HSE06 hybrid DFT predicts that CsTiSeS2(100) surface in P-1 (21.5 Å film) has a calculated band gap of 1.79 eV.
HSE06 hybrid DFT predicts that Co4PdNi(11-20) surface in P3m1 (6.3 Å film) (remark: doubtful: the run may have ended in a false, metastable or unconverged electronic or spin state) has a density of states within about 0.2 eV of the Fermi level of 0.184 states/eV per atom, a spin polarisation near the Fermi level of 18.65 % and a largest spin moment on one atom of 2.233 μB.
HSE06 hybrid DFT gives Mn replacing Mo in ordered W0.5Mo0.5Si in P4mm (1 in 8) a density of states within about 0.4 eV of the Fermi level of 0.272 states/eV per atom.
GGA-PBEsol gives SrRhAs in P63/mmc (remark: without LO-TO splitting) a highest zone-center phonon of 243 cm-1.
HSE06 hybrid DFT predicts that IrPdSi2 in P21/m has a density of states within about 0.2 eV of the Fermi level of 0.138 states/eV per atom.
EV93 gives HfNb4N5(100) surface in I4/m (3.5 Å film) a density of states within about 0.2 eV of the Fermi level of 0.346 states/eV per atom.
GGA-PBEsol predicts that MgZr3Co3Ru in Cm has a density of states within about 0.4 eV of the Fermi level of 0.632 states/eV per atom, a spin polarisation near the Fermi level of 14.53 %, a largest spin moment on one atom of 0.529 μB and an energy of mixing from MgZr3Ru4 and MgZr3Co4 in the R-3m structure of -7.449 meV/atom.
rVV10 gives a neutral vacant Os site in OsClBr3 in Cc (30-atom cell, from the pure elements) a formation energy of 0.98 eV.
HSE06 hybrid DFT gives Mg2AuGaSe4(100) surface in I-42m (14.8 Å film) a calculated band gap of 2.01 eV.
DFT-LDA gives a neutral Ge vacancy (site 6 of 10) in Ge10Si5C in Pm (64-atom cell, from the pure elements) (remark: doubtful: it includes the strain energy of another functional's geometry) a formation energy of 2.10 eV.
DFT-LDA predicts that RbLi2BiCl6(11-20) surface in R-3 (13.1 Å film) (remark: doubtful: the cells may differ in a second way, such as a distortion that only some of them made, so their differences needn't come from the stated change) has a calculated smallest direct gap of 3.142 eV.
GGA-PBEsol predicts that Rh4Ni5(100) surface in I4/mmm (3.9 Å film) has a magnetic moment of 0.82 μB/atom.
DFT-LDA predicts that Ti4In2C in I4_1/amd has a density of states within about 0.4 eV of the Fermi level of 0.798 states/eV per atom.
HISS gives YPd2Sn(10-10) surface in P6_3/mmc (7.8 Å film) a work function of 3.66 eV.
r²SCAN+D3(BJ) gives ReTe2 (rhenium ditelluride) in P-1 a volume of 25.8 Å³/atom.
DFT-LDA predicts that a slab model of the (100) surface of BaRhPdSb2 (about 9 Å thick (on the ordered crystal's own axes), with Co for the outermost Rh) has a density of states within about 0.2 eV of the Fermi level of 0.787 states/eV per atom, a spin polarisation near the Fermi level of -13.49 % and a largest spin moment on one atom of 0.550 μB.
HSE06 hybrid DFT predicts that Ca3CuIn3Si2(10-10) surface in P-62m (6.2 Å film) has a calculated band gap of 0.00 eV.
DFT-LDA gives a neutral Ge-on-Cd antisite defect in Cd2GeSe4 in I-42m (35-atom cell, from the pure elements) a formation energy of 1.55 eV.
r²SCAN+D3(BJ) predicts that HfTeSCl2 in Cm has a volume of 25.5 Å³/atom.
SG4 gives a neutral Y vacancy (next to 1 Ir and 5 Te) in Y4IrTe3 in Cmmm (32-atom cell, from the pure elements) (remark: doubtful: it includes the strain energy of another functional's geometry) a formation energy of 2.36 eV.
GGA-PBEsol gives Cu5Zn4In in P4/mmm a density of states within about 0.4 eV of the Fermi level of 0.220 states/eV per atom.
r2SCAN meta-GGA predicts that the (11-20) surface of TaCu2 in P6/mmm (8.4 Å film) has a surface energy of 2.45 J/m2.
DFT-LDA predicts that W2ReMoSn2 in Cmcm has a density of states within about 0.4 eV of the Fermi level of 0.450 states/eV per atom.
DD-RSH-CAM predicts that ordered Cd0.75Zn0.25Se0.5Te0.5 in Pm has a calculated widest gap near the Fermi level of 1.718 eV and a calculated gap between filled and empty levels of 1.718 eV.